First-principles data

Q: What does HSE06 give for a defect pair of a Pt substitutional and an O interstitial defect in Si (charge +1, spin 1/2, about Cs symmetry, nucleus: Si with 4 Si at 2.35 to 2.37 Å, 4.01 Å from the atom with the most spin, mean of 2 alike) (remark: probably depends on the cell's size; the isotropic part lacks core polarization)?
A: The Si-29 contact hyperfine constant is -12.4 MHz and the silicon-29 dipolar hyperfine coupling constant (A∥ − A_iso)/2 is -4.21 MHz.

Q: What does HSE06 give for interstitial W in 4H-SiC in P63mc (4H polytype, charge +1, spin 1/2, about C3v symmetry, nucleus: Si with 4 C at 1.88 to 1.89 Å, 3.67 Å from the atom with the most spin, mean of 3 alike) (remark: the isotropic part lacks core polarization)?
A: The Si-29 contact hyperfine constant is -14.0 MHz and the silicon-29 dipolar hyperfine coupling constant (A∥ − A_iso)/2 is -1.22 MHz.